First-principles data

An In atom (neighbours O at 2.06, 2.08, 2.12, 2.21, 2.34 and 2.44 Å; nearest metal Ga at 3.06 Å; 2.89 Å from the defect) at interstitial H (charge 0; as H on metal; nearest metals Zn at 1.8 Å, In at 2.4 Å, Zn at 2.5 Å, In at 2.9 Å and Ga at 3.2 Å) in low-density a-InGaZnO₄ (ρ = 5.53 g/cm³) was studied in LAK on r²SCAN geometries (remark: a learned potential made the glass; the isotropic part lacks core polarization; this form is never the stable one in HSE06), where its ¹¹⁵In isotropic hyperfine coupling constant equals -21.9 MHz, its smallest-magnitude eigenvalue of the In-115 hyperfine matrix equals -21.0 MHz, its ¹¹⁵In hyperfine coupling tensor principal component (intermediate in magnitude) equals -21.3 MHz and its ¹¹⁵In hyperfine interaction along the principal axis of strongest coupling equals -23.3 MHz.